First-principles data

An ordered monolayer of the carboxylic acid C12H25NO2 (R-COOH → RCOO* + H*, R = 11-aminoundecyl, H* on a surface anion) on unpassivated (110) face of rutile-structured TiO2 was studied in r2SCAN+rVV10 on rev-vdW-DF2 geometries (remark: not checked against measurements; sensitive to the slab's thickness; a small difference, which magnifies errors; at one density or more, not every molecule is bonded to the surface; at one density or more, protons moved, so the layer isn't quite the equation's product), where its ΔE_rxn per additional molecule for a coverage change from 3.49 to 5.23 nm⁻² (exothermic if negative) equals -1.8 eV.

An ordered monolayer of the alcohol C8H18O (R-OH → RO* + H*, R = octyl, H* on a surface anion) on bare (10-10)-oriented GaN surface was studied in r2SCAN+rVV10 on rev-vdW-DF2 geometries (remark: not checked against measurements; a small difference, which magnifies errors), where its ΔE_rxn per additional molecule for a coverage change from 2.43 to 3.04 nm⁻² (exothermic if negative) equals -3.5 eV and its ΔE_rxn per additional molecule for a coverage change from 3.04 to 4.06 nm⁻² (exothermic if negative) equals -3.2 eV.